Calculated properties

Formula, Space group, Functional, Result
Ni2Mn5O12, "C2/m, monoclinic", GGA-PBE, ΔE_f -1.46 eV atom⁻¹
LiLu2Sb3, P63/mmc, HSE, calculated band-gap energy 0.00 eV
K3Na3Au2S4, "R32, rhombohedral", HSE, "calculated smallest direct band-gap energy E_g,dir 3.70 eV; volumetric mass density 3.52 g/cc; energy relative to competing phases 26 meV/atom"
GaIrS3, Cmc21, DD-r2SCANH with spin-orbit coupling, calculated band-gap energy 2.16 eV